r²SCAN run on AlFeMnNb [F-43m, no. 216], substitutional molybdenum on the niobium site, 1 in 8 (remark: doubtful) finished: a = 6.135 Å, ⟨d⟩ from the doped site to its 8 NNs = 2.627 Å, volume change per atom = -0.407 %
r2SCAN+rVV10 run on In3Se4 [R-3m, no. 166], substitutional magnesium on the indium site (3-fold site), 1 in 12 finished: a = 3.993 Å, c lattice constant = 38.15 Å, ⟨d⟩ from the doped site to its 3 NNs = 2.597 Å, volume change per atom = -0.461 %
r²SCAN run on Mn2La3Sb3O14 [R-3m, no. 166], substitutional indium on the manganese site (8-fold site), 1 in 4 finished: a = 7.584 Å, c lattice constant = 17.91 Å, ⟨d⟩ from the doped site to its 2 NNs = 2.139 Å, volume change per atom = 1.251 %
r²SCAN run on BiIn5Ag2Ni2 [P3m1, no. 156], substitutional lead on the indium site (6-fold site), 1 in 15 finished: a = 4.550 Å, c lattice constant = 11.94 Å, ⟨d⟩ from the doped site to its 6 NNs = 2.827 Å, volume change per atom = 1.196 %
r²SCAN run on Ga2Rh3La [P6/mmm, no. 191] finished: a = 5.646 Å, c lattice constant = 3.801 Å
r²SCAN run on RuHf2Si2 [P4/mbm, no. 127] finished: a = 6.279 Å, c lattice constant = 4.102 Å, density = 10.56 g/cm^3, mean nearest-neighbor separation = 2.515 Å, closest atom–atom distance = 2.405 Å
r2SCAN+D3(BJ) run on In4Te2SeS [R3m, no. 160] finished: a = 4.146 Å, c lattice constant = 51.12 Å
HSE run on Mg2SiO4 [P-3m1, no. 164], substitutional germanium on the magnesium site (site 2 of 2), 1 in 12 finished: a = 5.985 Å, c lattice constant = 4.820 Å, ⟨d⟩ from the doped site to its 6 NNs = 2.254 Å, volume change per atom = 2.627 %
r²SCAN run on LaPtGa2 [Cmcm] finished: a = 4.408 Å, b lattice parameter = 17.95 Å, c lattice constant = 4.305 Å, density = 9.229 g/cm^3, mean nearest-neighbor separation = 2.710 Å, closest atom–atom distance = 2.494 Å
r2SCAN+rVV10 run on C [P6/mmm, no. 191] finished: a = 2.457 Å, c lattice constant = 3.544 Å, density = 2.153 g/cm^3, mean nearest-neighbor separation = 1.419 Å, average spacing between adjacent layers = 3.544 Å; vs lab value: C (phase not stated): density 2250 kg/m³ (293 K, not diamond)
HSE run on RbLaW2O8 [C2/m] finished: a = 10.40 Å, b lattice parameter = 10.93 Å, c lattice constant = 7.692 Å, interaxial angle β in the conventional cell = 126.1 degrees
r²SCAN run on HgZnSe2 [P-4m2], Br substituting for Se, 1 in 16 finished: a = 4.182 Å, c lattice constant = 6.061 Å, ⟨d⟩ from the doped site to its 4 NNs = 2.878 Å, volume change per atom = 2.264 %
r²SCAN run on U4B3C5 [Pmm2, no. 25], substitutional scandium on the uranium site (site 1 of 4), 12.5% Sc finished: a = 3.243 Å, b lattice parameter = 3.604 Å, c lattice constant = 11.80 Å, ⟨d⟩ from the doped site to its 11 NNs = 2.599 Å, volume change per atom = -0.832 %
r²SCAN run on Cu3Pd4Pt [Pmma, no. 51] finished: a = 8.851 Å, b lattice parameter = 5.384 Å, c lattice constant = 4.639 Å
r²SCAN run on Cu3AsSSe3 [Cm], Ge substituting for As, 1 in 4 finished: a = 7.715 Å, b lattice parameter = 7.773 Å, c lattice constant = 6.664 Å, ⟨d⟩ from the doped site to its 4 NNs = 2.367 Å, volume change per atom = -0.467 %
r²SCAN run on CsHS [I4/m, no. 87], substitutional antimony on the sulfur site, 1 in 8 finished: a = 8.478 Å, c lattice constant = 9.209 Å, average distance from the dopant site to its nearest neighbor = 1.740 Å, volume change per atom = 4.807 %
r²SCAN run on NiLa2GeO6 [C2/m, no. 12], substitutional aluminum on the germanium site, 1 in 4 (remark: not the ground state) finished: a = 9.490 Å, b lattice parameter = 5.431 Å, c lattice constant = 5.509 Å, ⟨d⟩ from the doped site to its 6 NNs = 1.913 Å, volume change per atom = -1.304 %
r²SCAN run on La6As2P3S [P-1, no. 2], substitutional selenium on the phosphorus site (site 2 of 2), 1 in 9 finished: a = 4.305 Å, b lattice parameter = 8.611 Å, c lattice constant = 9.622 Å, ⟨d⟩ from the doped site to its 6 NNs = 3.093 Å, volume change per atom = 0.089 %
r2SCAN+rVV10 run on In7NiSe8 [P3m1], close pair finished: a = 7.977 Å, c lattice constant = 16.72 Å, d_min(Ni–Ni) = 3.416 Å
r²SCAN run on Ta8Ge5 [R-3m], Al substituting for Ge (12-fold site), 1 in 10 finished: a = 5.581 Å, c lattice constant = 25.99 Å, ⟨d⟩ from the doped site to its 12 NNs = 2.780 Å, volume change per atom = 0.106 %
r²SCAN run on PtLa2Se [P63/mmc, no. 194] finished: a = 4.189 Å, c lattice constant = 15.20 Å, density = 7.932 g/cm^3, mean nearest-neighbor separation = 3.022 Å, closest atom–atom distance = 2.964 Å
r²SCAN run on Al2Ru3TaTi4 [P4mm, no. 99] finished: a = 3.048 Å, c lattice constant = 16.45 Å
r²SCAN run on Ni4PtFe3 [Pmmm, no. 47] finished: a = 2.589 Å, b lattice parameter = 5.093 Å, c lattice constant = 7.146 Å
GGA-PBEsol run on CuAl2-type Sn2Fe, substitutional rhodium on the tin site, 1 in 16 (remark: not the ground state) finished: a = 6.427 Å, c lattice constant = 5.157 Å, ⟨d⟩ from the doped site to its 15 NNs = 3.075 Å, volume change per atom = -2.063 %